Computed values

formula, symmetry, system, experimental value, method, result
CoVSb, "F-43m, #216", -, -, GGA-PBE, ΔH_f -0.17 eV atom⁻¹
Pt2TlSe3, "P-3m1, #164", -, -, r²SCAN, net magnetic moment μ 0.00 μ_B/atom
AgMnF3, R-3c, start: HSE06, -, G₀W₀@HSE06, HSE06+G0W0 band gap 4.78 eV; spin-conserving E_g^dir (G0W0/HSE06) 4.86 eV; energy separation between spin-up and spin-down conduction band minima from one-shot GW on HSE06 0.00 eV; valence band edge spin splitting (HSE06+G0W0) 0.00 eV
Ca3PI3, "Pm-3m, #221", -, -, r2SCAN+rVV10, calculated band gap 1.60 eV
W4B2P3, "Pmm2, #25", -, -, GGA-PBE, mass density 12.31 g/cc; decomposition energy ΔE_d (compound minus competing phases) 213 meV per atom; cohesive energy of the solid 6.47 eV atom⁻¹; electronic density of states at the Fermi level N(E_F) 0.43 per eV per atom
SrLi6ON2, "R3m, #160", -, -, r²SCAN, r2SCAN high-frequency relative permittivity 4.42
BiBaO3, "I4/m, #87", -, BiBaO3 (orthorhombic): density 7.88 g/cm³, r2SCAN+rVV10, mass density 8.00 g/cc; cohesive energy of the solid 4.73 eV atom⁻¹
PbCd4K, "Cmcm, #63", -, -, r²SCAN, ΔH_f -0.11 eV atom⁻¹